PtPd5Si3 (Amm2), (010) surface, 5.6 Å film
functional: PBEsol
surface energy σ: 1.8 J/m²

Ge3Si (P3m1), Va_Ge⁰ (site 5 of 6), cell size N_atoms = 32
functional: LDA
calculated energy separation between the highest filled and lowest empty states: 0.000 eV